Calculations on Eu2ZnAl3 [R-3m] with WC yield a net spin moment of 2.38 μ_B/atom.
With r²SCAN, we obtain for Zn2NbVO7 [Ima2] a net spin moment of 0.00 μ_B/atom.
Calculations on Fe6Ga2C [P4/mmm, tetragonal] with LDA (VWN) yield a net spin moment of 1.10 μ_B/atom.
Calculations on Fe2CoNi [P4mm, tetragonal] (-0.75% uniaxial strain along [100]) with GGA-PBEsol yield a net spin moment of 1.77 μ_B/atom.
With rSCAN, we obtain for FeCoPt2 [Cmmm, orthorhombic] a net spin moment of 1.52 μ_B/atom.
Calculations on Fe3CoB4 [Pm, monoclinic] with GGA-PBE yield a net spin moment of 0.43 μ_B/atom.
Calculations on NiAg [Pm-3m, cubic] with GGA-PBEsol yield a net spin moment of 0.09 μ_B/atom.
With rVV10, we obtain for SnReS3Se [P3m1, trigonal] (at 0.5 GPa) a net spin moment of 0.15 μ_B/atom.
Calculations on Co2SSe [P4mm] (on the lattice of Fe2SSe) with PBE+D3(BJ) yield a net spin moment of 0.14 μ_B/atom.
With optB88-vdW, we obtain for NiCo2B [Pnma] (+2.25% biaxial strain in the (001) plane, other dimensions held) a net spin moment of 0.61 μ_B/atom.
With PW91, we obtain for Ni3CdGe4O8 [Pm, monoclinic] (remark: not the ground state) a net spin moment of 0.38 μ_B/atom.
With WC, we obtain for Cr2MnFe [P4/mmm, tetragonal] a net spin moment of 0.00 μ_B/atom.
With r²SCAN, we obtain for Mn3SnP4O16 [Pm, monoclinic] a net spin moment of 0.54 μ_B/atom.
With GGA-PBEsol, we obtain for CuCrS2 [R-3m] (-2% uniaxial strain along [0001]) a net spin moment of 0.00 μ_B/atom.
Calculations on VPtS4 [P2/m, monoclinic] with PBE+D3(BJ) yield a net spin moment of 0.18 μ_B/atom.
With GGA-PBEsol, we obtain for a sheet of VOCl (-2% biaxial strain in its plane) a net spin moment of 0.67 μ_B/atom.